{"compound": "adlayer of MoCp on Mo(110)", "system": "1.75 nm² cell", "method": "r2SCAN+rVV10//rev-vdW-DF2", "remark": "not checked against measurements", "adsorbate formation energy averaged over the layer, 0.6 nm⁻², with chemical potentials set by Mo(s), CH4(g) and H2(g) [eV]": 5.58, "adsorbate formation energy averaged over the layer, 1.7 nm⁻², with chemical potentials set by Mo(s), CH4(g) and H2(g) [eV]": 4.95, "adsorbate formation energy averaged over the layer, 2.9 nm⁻², with chemical potentials set by Mo(s), CH4(g) and H2(g) [eV]": 5.07, "adsorbate formation energy averaged over the layer, 3.4 nm⁻², with chemical potentials set by Mo(s), CH4(g) and H2(g) [eV]": 5.07, "adsorbate formation energy averaged over the layer, 4.0 nm⁻², with chemical potentials set by Mo(s), CH4(g) and H2(g) [eV]": 5.16}